Task: estimate the r²SCAN+rVV10 result for rhombohedral Li3Cu2Br6 (space group R-3m, No. 166).
Answer: magnetic moment on the copper atom 0.31 Bohr magnetons

Task: estimate the r2SCAN meta-GGA result for orthorhombic Sr2Au3Sn (space group Pmm2, No. 25).
Answer: orbital-resolved DOS at E_F for Sr 4d (eV⁻¹ per Sr atom) 0.32, orbital-resolved DOS at E_F for Au 5d (eV⁻¹ per Au atom) 0.049, orbital-resolved DOS at E_F for Sn 5s (eV⁻¹ per Sn atom) 0.042 and orbital-resolved DOS at E_F for Sn 5p (eV⁻¹ per Sn atom) 0.55